According to r2SCAN+rVV10, Ag1 Rh1 S2 (space group P3m1) has a calculated E_gap of 0.8 eV.
According to DFT-HSE06, In2Ga3O6N (space group Pmma) has a calculated E_gap of 2.5 eV.
According to HSE06+D3, As1 Cd2 I1 (space group Pbam) has a calculated E_gap of 1.7 eV.
According to DFT-HSE06, O7 Sc2 Si2 (space group P21/c) has a calculated E_gap of 6.7 eV.
At the DFT-HSE06 level, AgPbZrVO6 (space group R3m) shows a calculated E_gap of 3.0 eV.
According to DFT-r2SCAN, Ba1 Cs4 P1 (space group P4/nmm) has a calculated E_gap of 0.0 eV.
At the r2SCAN+rVV10 level, Ga7 In1 Li8 Te16 (space group P-4) shows a calculated E_gap of 2.0 eV.
According to DFT-HSE06, K2 Na1 Sb1 (space group F-43m) has a calculated E_gap of 1.4 eV.
According to HSEsol, Sb2 Se1 Zn1 (space group R3m) has a calculated E_gap of 0.4 eV.
According to DFT-HSE06, Br1 Ca1 Sb1 Zn1 (space group P-3m1) has a calculated E_gap of 1.1 eV.
According to DD-r2SCANH with spin-orbit coupling, AlSbSe3 (space group Cmc21) has a calculated E_gap of 2.0 eV.
At the DFT-r2SCAN level, Ca1 H6 Ru2 (space group Pnma) shows a calculated E_gap of 0.7 eV.
At the DFT-HSE06 level, Ge1 Hf1 O4 (space group I41/a) shows a calculated E_gap of 6.2 eV.
At the an optimally tuned hybrid level, Be2VN3 (space group Cc) shows a calculated E_gap of 2.7 eV.
At the DFT-HSE06 level, orthorhombic LaYO3 shows a calculated E_gap of 6.3 eV.
According to G0W0 with spin-orbit coupling, O6 Si2 Sn1 (space group C2/c) has a calculated E_gap of 6.7 eV.